First-principles data

The initial uptake of MoO2Cl2 after the inhibitor butylphosphonic acid (100 Pa; a full layer wherever it stays) on clean Mo(110) compared with amorphous Ta2O5 with an OH density of 4.7 nm⁻² (at 10 Pa precursor) was studied in transition-state theory on rev-vdW-DF2//r2SCAN+rVV10 (no better than guessing on published processes) (remark: this method missed its lab check on sticking probabilities; first steps on ideal surfaces, not a film's selectivity; one patch of a glass that a learned potential made; the slab has a lower form; this approach missed its lab check on selectivity), where its log10[uptake rate on Mo(110) / uptake rate on Ta2O5] at 250 °C equals -16.3.